First-principles data

Q: What does rev-vdW-DF2 give for BH3 on p(2×2)-O/Ru(0001), 0.25 ML O in hcp hollows (coverage 0.99 per nm², reacted: split into BH2 (on O and Ru) and H (on Ru), 1 B-H bond opened) (remark: not checked against measurements; counts from the monomer, though the vapour can be largely dimers; other products may be lower)?
A: The reactive adsorption energy from the gas (negative if exothermic) is -2.67 eV.